{"formula": "AlNb4Se4Te4", "sg": "F-43m", "case": "(100) slab, terminated by Te2Se2 over Nb, from the bulk band edges", "xc": "r2SCAN+rVV10", "electron affinity [eV]": 4.8}
{"formula": "BaMoO4", "sg": "C2/m", "case": "(010) slab, terminated by 2 O (out of MoO2) over Mo (out of MoO2) and Ba, from the bulk band edges", "xc": "DFT-r2SCAN", "electron affinity [eV]": 3.5}
{"formula": "P2Rb3S8Sm", "sg": "P2_1", "case": "(10-2) slab, terminated by Rb over 2 S, S (out of PS2), Rb, PS (out of PS2) and P, from the bulk band edges", "xc": "DFT-HSE06", "remark": "4f levels left out", "electron affinity [eV]": 1.9}
{"formula": "Cs3InP2", "sg": "P-1", "case": "(001) slab, terminated by Cs over Cs and Cs, from the bulk band edges", "xc": "DFT-HSE06", "electron affinity [eV]": 0.6}
{"formula": "Al2CoO4", "sg": "Fd-3m", "case": "(100) slab, terminated by a half layer of Co over 2 O, from the bulk band edges", "xc": "r2SCAN+U", "electron affinity [eV]": 1.6}
{"formula": "F6PtZn", "sg": "R-3", "case": "(0001) slab, terminated by a half layer of Zn over 3 F, from the bulk band edges", "xc": "DFT-r2SCAN", "electron affinity [eV]": 6.9}
{"formula": "Li7NbO6", "sg": "R3", "case": "(0001) surface, ending in 3 Li over 3 O and Li, from the bulk band edges", "xc": "DFT-HSE06", "electron affinity [eV]": -0.2}
{"formula": "AuO2Sc", "sg": "R-3m", "case": "(11-20) slab, terminated by AuO2Sc over AuO2Sc, from the bulk band edges", "xc": "DFT-r2SCAN", "electron affinity [eV]": 2.2}
{"formula": "Cr2K2O8Pb", "sg": "R-3m", "case": "(01-12) slab, terminated by O over K, from the bulk band edges", "xc": "DFT-r2SCAN", "electron affinity [eV]": 3.9}
{"formula": "Be4CdTe5", "sg": "I-4m2", "case": "(100) slab, terminated by Be4CdTe5 over Be4CdTe5, from the bulk band edges", "xc": "DFT-HSE06", "electron affinity [eV]": 3.0}
{"formula": "CuIn2PS2", "sg": "I-4m2", "case": "(001) slab, terminated by a half layer of Cu over S, from the bulk band edges", "xc": "DFT-HSE06", "electron affinity [eV]": 4.7}
{"formula": "pyrite-type OsS2", "sg": "Pa-3", "case": "(111) surface, ending in 3 S over S, from the bulk band edges", "xc": "DFT-r2SCAN", "electron affinity [eV]": 6.2}
{"formula": "alpha-Al2O3", "sg": "R-3c", "case": "(01-12) slab, terminated by O over Al, from the bulk band edges", "xc": "DFT-r2SCAN", "electron affinity [eV]": 0.1, "measured": "Al2O3 (phase not stated): electron affinity 1.92 eV"}
{"formula": "AgO4PdRh", "sg": "Imma", "case": "(110) slab, terminated by Ag over 2 O, from the bulk band edges", "xc": "DFT-HSE06", "electron affinity [eV]": 4.0}
{"formula": "As4CdSn2Zn", "sg": "I-4", "case": "(001) slab, terminated by a half layer of As over ZnSn, from the bulk band edges", "xc": "DFT-HSE06", "electron affinity [eV]": 4.8}
{"formula": "La2O2(CN2)", "sg": "P-3m1", "case": "(01-11) surface, ending in O over N, from the bulk band edges", "xc": "DFT-HSE06", "electron affinity [eV]": 0.9}
{"formula": "Cs2H6Pt", "sg": "Fm-3m", "case": "(110) slab, terminated by 2 H over Cs2PtH2, from the bulk band edges", "xc": "DFT-HSE06", "electron affinity [eV]": 1.3}
{"formula": "CaLaCuSe2S", "sg": "Cmcm", "case": "(010) surface, ending in Ca over 2 Se, from the bulk band edges", "xc": "DFT-r2SCAN", "electron affinity [eV]": 2.6}
{"formula": "Hf3S8Sn2", "sg": "C2/m", "case": "(31-1) slab, terminated by S over S and Hf, from the bulk band edges", "xc": "DFT-r2SCAN", "electron affinity [eV]": 4.7}
{"formula": "Au3TaTe4", "sg": "P-43m", "case": "(110) surface, ending in half a plane of Au2Te2 over AuTaTe2, from the bulk band edges", "xc": "DFT-HSE06", "electron affinity [eV]": 2.9}
{"formula": "CuInSe4Sn", "sg": "I-4", "case": "(001) slab, terminated by Sn over 2 Se, from the bulk band edges", "xc": "DFT-HSE06", "electron affinity [eV]": 3.8}
{"formula": "CsOH·3H2O", "sg": "P2_1/c", "case": "(100) slab, terminated by 2 H over 2 O, from the bulk band edges", "xc": "DFT-HSE06", "electron affinity [eV]": 0.5}
{"formula": "O7PVZn2", "sg": "Cm", "case": "(010) slab, terminated by Zn over O, from the bulk band edges", "xc": "DFT-HSE06", "electron affinity [eV]": 4.3}
{"formula": "CdCu2GeS3Se", "sg": "Cm", "case": "(010) slab, terminated by a half layer of CuS over CdGeSeS, from the bulk band edges", "xc": "DFT-HSE06", "electron affinity [eV]": 4.8}
{"formula": "BiO6TaTi", "sg": "P-31c", "case": "(10-10) slab, terminated by a half layer of Bi2O4 over TiTa, from the bulk band edges", "xc": "DFT-r2SCAN", "electron affinity [eV]": 3.4}
{"formula": "PbCl2-type BaBrCl", "sg": "Pnma", "case": "(101) surface, ending in Br over Ba, from the bulk band edges", "xc": "r2SCAN+rVV10", "electron affinity [eV]": 2.0}
{"formula": "Ag2CrO6P", "sg": "C2/m", "case": "(20-1) slab, terminated by 2 Ag over O, from the bulk band edges", "xc": "DFT-HSE06", "electron affinity [eV]": 5.4}
{"formula": "BCrO4Pb", "sg": "Pnma", "case": "(001) slab, terminated by Pb over B, 2 O and O, from the bulk band edges", "xc": "DFT-HSE06", "electron affinity [eV]": 1.1}
{"formula": "AuCaTe3Y", "sg": "P2_1/m", "case": "(100) slab, terminated by Te over Au, from the bulk band edges", "xc": "DFT-HSE06", "electron affinity [eV]": 5.0}
{"formula": "BaIr2Si9", "sg": "C2/c", "case": "(010) surface, ending in half a plane of Si over Ba, from the bulk band edges", "xc": "DFT-r2SCAN", "electron affinity [eV]": 4.3}
{"formula": "InBF4", "sg": "Pnma", "case": "(001) surface, ending in F over F and In, from the bulk band edges", "xc": "DFT-r2SCAN", "electron affinity [eV]": 2.5}
{"formula": "anti-La2O3-type Mg3Sb2", "case": "(0001) slab, terminated by a half layer of Mg over Sb, from the bulk band edges", "xc": "r2SCAN+rVV10", "electron affinity [eV]": 3.2, "measured": "Mg3Sb2 (P-3m1): electron affinity 3 eV"}